DFT results

When CaPbSnTe3 (I4mm) (temperature: 600, bands: hse06, doping: 19) is calculated with Boltzmann transport with scattering in proportion to the density of states (r2SCAN's bands fitted to HSE06's, with spin-orbit coupling), the Seebeck coefficient with 10¹⁹ electrons per cm³ at 600 K, with scattering in proportion to the density of states is -177 μV/K and the Seebeck coefficient with 10¹⁹ holes per cm³ at 600 K, with scattering in proportion to the density of states is 263 μV/K.
When the gallium telluride Ga2Te5 (I4/m, tetragonal) (temperature: 600, bands: hse06, doping: 19) is calculated with Boltzmann transport with scattering in proportion to the density of states (r2SCAN's bands fitted to HSE06's, with spin-orbit coupling), the Seebeck coefficient with 10¹⁹ electrons per cm³ at 600 K, with scattering in proportion to the density of states is -274 μV/K and the Seebeck coefficient with 10¹⁹ holes per cm³ at 600 K, with scattering in proportion to the density of states is 465 μV/K.
We ran Boltzmann transport with scattering in proportion to the density of states (r2SCAN's bands fitted to HSE06's, with spin-orbit coupling) on BiSb3Te6 (R-3m) (temperature: 600, bands: hse06, doping: 19) and found that its Seebeck coefficient with 10¹⁹ electrons per cm³ at 600 K, with scattering in proportion to the density of states is -119 μV/K and its Seebeck coefficient with 10¹⁹ holes per cm³ at 600 K, with scattering in proportion to the density of states is 101 μV/K.
We ran Boltzmann transport with scattering in proportion to the density of states (r2SCAN's bands fitted to HSE06's, with spin-orbit coupling) on AlGaAuCuTe4 (I-4, tetragonal) (temperature: 600, bands: hse06, doping: 19) and found that its Seebeck coefficient with 10¹⁹ electrons per cm³ at 600 K, with scattering in proportion to the density of states is -85 μV/K and its Seebeck coefficient with 10¹⁹ holes per cm³ at 600 K, with scattering in proportion to the density of states is 195 μV/K.
We ran Boltzmann transport with scattering in proportion to the density of states (r2SCAN's bands fitted to HSE06's, with spin-orbit coupling) on Sb2Se3 (P-3m1, trigonal) (temperature: 600, bands: hse06, doping: 19) and found that its Seebeck coefficient with 10¹⁹ electrons per cm³ at 600 K, with scattering in proportion to the density of states is -108 μV/K and its Seebeck coefficient with 10¹⁹ holes per cm³ at 600 K, with scattering in proportion to the density of states is 182 μV/K.
When TaRe5Te8 (P1) (temperature: 600, bands: hse06, doping: 19) is calculated with Boltzmann transport with scattering in proportion to the density of states (r2SCAN's bands fitted to HSE06's, without spin-orbit coupling), the Seebeck coefficient with 10¹⁹ electrons per cm³ at 600 K, with scattering in proportion to the density of states is -412 μV/K and the Seebeck coefficient with 10¹⁹ holes per cm³ at 600 K, with scattering in proportion to the density of states is 370 μV/K.
When the mercury sulfide HgS (Pnma, orthorhombic) (temperature: 600, bands: hse06, doping: 19) is calculated with Boltzmann transport with scattering in proportion to the density of states (r2SCAN's bands fitted to HSE06's, with spin-orbit coupling), the Seebeck coefficient with 10¹⁹ electrons per cm³ at 600 K, with scattering in proportion to the density of states is -400 μV/K and the Seebeck coefficient with 10¹⁹ holes per cm³ at 600 K, with scattering in proportion to the density of states is 490 μV/K.
When Na2ZnPbSn4 intermetallic (P1, triclinic) (temperature: 600, bands: hse06, doping: 19) is calculated with Boltzmann transport with scattering in proportion to the density of states (r2SCAN's bands fitted to HSE06's, with spin-orbit coupling), the Seebeck coefficient with 10¹⁹ electrons per cm³ at 600 K, with scattering in proportion to the density of states is -215 μV/K and the Seebeck coefficient with 10¹⁹ holes per cm³ at 600 K, with scattering in proportion to the density of states is 250 μV/K.
We ran Boltzmann transport with scattering in proportion to the density of states (r2SCAN's bands fitted to HSE06's, with spin-orbit coupling) on BaSe2 (C2/c) (temperature: 600, bands: hse06, doping: 19) and found that its Seebeck coefficient with 10¹⁹ electrons per cm³ at 600 K, with scattering in proportion to the density of states is -471 μV/K and its Seebeck coefficient with 10¹⁹ holes per cm³ at 600 K, with scattering in proportion to the density of states is 500 μV/K.
We ran Boltzmann transport with scattering in proportion to the density of states (r2SCAN's bands fitted to HSE06's, without spin-orbit coupling) on the bismuth telluride Bi2Te3 (Fddd, orthorhombic) (temperature: 600, bands: hse06, doping: 19) and found that its Seebeck coefficient with 10¹⁹ electrons per cm³ at 600 K, with scattering in proportion to the density of states is -277 μV/K and its Seebeck coefficient with 10¹⁹ holes per cm³ at 600 K, with scattering in proportion to the density of states is 285 μV/K.
We ran Boltzmann transport with scattering in proportion to the density of states (r2SCAN's bands fitted to HSE06's, with spin-orbit coupling) on Pb4MgSe5 (C2/m) (temperature: 600, bands: hse06, doping: 19) and found that its Seebeck coefficient with 10¹⁹ electrons per cm³ at 600 K, with scattering in proportion to the density of states is -219 μV/K and its Seebeck coefficient with 10¹⁹ holes per cm³ at 600 K, with scattering in proportion to the density of states is 202 μV/K.
When CdZnSb4 (P41) (temperature: 600, bands: hse06, doping: 19) is calculated with Boltzmann transport with scattering in proportion to the density of states (r2SCAN's bands fitted to HSE06's, with spin-orbit coupling), the Seebeck coefficient with 10¹⁹ electrons per cm³ at 600 K, with scattering in proportion to the density of states is -230 μV/K and the Seebeck coefficient with 10¹⁹ holes per cm³ at 600 K, with scattering in proportion to the density of states is 293 μV/K.
When Na2InGaGe4 (Cc) (temperature: 600, bands: hse06, doping: 19) is calculated with Boltzmann transport with scattering in proportion to the density of states (r2SCAN's bands fitted to HSE06's, with spin-orbit coupling), the Seebeck coefficient with 10¹⁹ electrons per cm³ at 600 K, with scattering in proportion to the density of states is -303 μV/K and the Seebeck coefficient with 10¹⁹ holes per cm³ at 600 K, with scattering in proportion to the density of states is 308 μV/K.
When ordered Mg0.375Cd0.625Se2 (R-3, rhombohedral) (temperature: 600, bands: hse06, doping: 19) is calculated with Boltzmann transport with scattering in proportion to the density of states (r2SCAN's bands fitted to HSE06's, with spin-orbit coupling), the Seebeck coefficient with 10¹⁹ electrons per cm³ at 600 K, with scattering in proportion to the density of states is -356 μV/K and the Seebeck coefficient with 10¹⁹ holes per cm³ at 600 K, with scattering in proportion to the density of states is 415 μV/K.
When the zinc gold indium telluride Zn2AuInTe4 (I-42m, tetragonal) (temperature: 600, bands: hse06, doping: 19) is calculated with Boltzmann transport with scattering in proportion to the density of states (r2SCAN's bands fitted to HSE06's, with spin-orbit coupling), the Seebeck coefficient with 10¹⁹ electrons per cm³ at 600 K, with scattering in proportion to the density of states is -48 μV/K and the Seebeck coefficient with 10¹⁹ holes per cm³ at 600 K, with scattering in proportion to the density of states is 226 μV/K.